DFT results

## bare (100) face of TiN, reaction RuO4 → RuO3* + O* at a full inhibitor layer of butylphosphonic acid (bound by BuPO3H2 → PC4H10O3* + ½ H2; 5.6 per nm²), less one molecule per cell,, cell footprint 1.78 nm², gas pressure set to 10 Pa
transition-state theory on rev-vdW-DF2//r2SCAN+rVV10 results
remark: not checked against measurements; a surface atom is drawn up, over an unknown barrier; from a constrained structure, not a true saddle; its electronic state is in doubt; with estimated vibrations
log10(k_−1/s⁻¹) for the reverse step at 250 °C: 6.0
log10 γ (γ = reaction probability per collision) at 250 °C: 0.0

## methylated amorphous SiO2 with 2.8 × 10¹⁴ Si-CH3/cm² and 1.4 × 10¹⁴ OH/cm² (SiOCH model), reaction O-H* + Ru(PhEt)(Et-chd) → O-Ru(PhEt)(Et-chd·H)* (Ru(PhEt)(Et-chd) = (1-ethyl-1,4-cyclohexadiene)(ethylbenzene)ruthenium) at a full inhibitor layer of (dimethylamino)trimethylsilane (bound by SiMe3(NMe2) + H* → SiC3H9* + C2H7N; 0.7 per nm²), cell footprint 1.45 nm², gas pressure set to 10 Pa
transition-state theory on optB88-vdW//r2SCAN+rVV10 results
remark: not checked against measurements; a spectator ligand has slipped on or left its metal; one patch of a glass that a learned potential made; the slab may have a lower form; with estimated vibrations
log10(k_−1/s⁻¹) for the reverse step at 250 °C: 0.9

## clean (110) surface of tungsten, reaction MoCl5 → MoCl4* + Cl* at a full inhibitor layer of acetic acid (bound by AcOH → C2H3O2* + ½ H2; 7.4 per nm²), less one molecule per cell,, cell footprint 1.48 nm², gas pressure set to 10 Pa
transition-state theory on optB88-vdW//r2SCAN+rVV10 results
remark: not checked against measurements; a product has no bond to the surface, and might desorb; each molecule is taken to wait as the bound ion; the inhibitors move aside, over an unknown barrier; with estimated vibrations
log10(k_−1/s⁻¹) for the reverse step at 400 °C: 4.9

## clean (110) surface of molybdenum, reaction Mo(NtBu)2(NMe2)2 → Mo(NtBu)2(NMe2)* + NMe2* (Mo(NtBu)2(NMe2)2 = bis(tert-butylimido)bis(dimethylamido)molybdenum) at a full inhibitor layer of trimethoxy(propyl)silane (bound by Si(nPr)(OMe)3 → SiC5H13O2* + CH2O* + ½ H2; 2.0 per nm²), cell footprint 1.54 nm², gas pressure set to 10 Pa
transition-state theory on optB88-vdW//r2SCAN+rVV10 results
remark: not checked against measurements; a product has no bond to the surface, and might desorb; the inhibitors move aside, over an unknown barrier; with estimated vibrations
log10(k_−1/s⁻¹) for the reverse step at 250 °C: 2.0

## amorphous Si3N4 film surface with NH2 and NH site densities of 4.3 and 4.3 nm⁻², respectively, reaction N-H* + MoCl5 → N-MoCl4* + HCl at a full inhibitor layer of butylamine (bound by BuNH2 → C4H11N*; 1.7 per nm²), cell footprint 1.16 nm², gas pressure set to 10 Pa
transition-state theory on HSE06-D3(BJ)//r2SCAN+rVV10 results
remark: not checked against measurements; an unconfirmed saddle; its edge-sharing tetrahedra may be unusually reactive; one patch of a glass that a learned potential made; the slab has a lower form; with estimated vibrations
log10(k_−1/s⁻¹) for the reverse step at 400 °C: 11.0
log10 γ (γ = reaction probability per collision) at 400 °C: 0.0

## clean (0001) surface of ruthenium, reaction CoCp(CO)2 → Co(C5H5)(CO)* + CO* (CoCp(CO)2 = dicarbonyl(cyclopentadienyl)cobalt) at a full inhibitor layer of (dimethylamino)trimethylsilane (bound by SiMe3(NMe2) → SiC5H14N* + ½ H2; 1.9 per nm²), less one molecule per cell,, cell footprint 1.57 nm², gas pressure set to 10 Pa
transition-state theory on r2SCAN+rVV10 results
remark: not checked against measurements; with estimated vibrations
log10(k_−1/s⁻¹) for the reverse step at 250 °C: 9.3
log10 γ (γ = reaction probability per collision) at 250 °C: 0.0

## clean (111) surface of copper, reaction [C4H6O2]H* + RuO4 → [C4H6O2]ORuO2(OH)* at a full inhibitor layer of butanoic acid (bound by nPrCOOH → C4H7O2* + ½ H2; 6.1 per nm²), cell footprint 1.48 nm², gas pressure set to 10 Pa
transition-state theory on rev-vdW-DF2//r2SCAN+rVV10 results
remark: not checked against measurements; an unconfirmed saddle; with estimated vibrations
log10(k_−1/s⁻¹) for the reverse step at 250 °C: -5.0
log10 γ (γ = reaction probability per collision) at 250 °C: -10.6

## a-HfO2 with a surface OH coverage of 6.7 per nm², reaction [C5H7O2]* + Hf(OtBu)4 → OtBu* + [C5H7O2]Hf(OtBu)3* (Hf(OtBu)4 = tetrakis(tert-butoxo)hafnium) at a full inhibitor layer of acetylacetone (enol) (bound by Hacac + OH* → C5H7O2* + H2O; 3.3 per nm²), cell footprint 1.19 nm², gas pressure set to 10 Pa
transition-state theory on rev-vdW-DF2//r2SCAN+rVV10 results
remark: not checked against measurements; a higher saddle may lie on the way; a product has no bond to the surface, and might desorb; an unconfirmed saddle; one patch of a glass that a learned potential made; with estimated vibrations
log10(k_−1/s⁻¹) for the reverse step at 250 °C: -20.9

## amorphous Al2O3 with 7.2 OH per nm², reaction OH* + PhPO3H2 → C6H6O3P* + H2O (PhPO3H2 = phenylphosphonic acid), 1.11 nm² cell, gas at 10 Pa
transition-state theory on ωB97M-V//r2SCAN+rVV10 results
remark: r2SCAN+rVV10 missed its lab check on sticking probabilities; one patch of a glass that a learned potential made; the slab has a lower form; with estimated vibrations
log10(k_−1/s⁻¹) for the reverse step at 250 °C: 9.2
log10 γ (γ = reaction probability per collision) at 250 °C: 0.0